Simulation summary

Calculations on Ge$_{3}$TeSe$_{2}$ [P3m1, No. 156] with HSE06 hybrid DFT yield an ε$_{inf}$ of 25.5, a refractive index of 5.05, a birefringence Δn of 0.425, a reflectance in the transparent region below the gap of 0.448 and an electronic polarisability of 30.9 Å³ per formula unit.
With r2SCAN+U, we obtain for sodium manganese pyrophosphate (Na$_{2}$MnP$_{2}$O$_{7}$) [P-1, No. 2] an average second-order on-site IFC of Na atoms of 44 N/m, an average second-order on-site IFC of Mn atoms of 142 N/m, an average second-order on-site IFC of P atoms of 1025 N/m and an average second-order on-site IFC of O atoms of 348 N/m.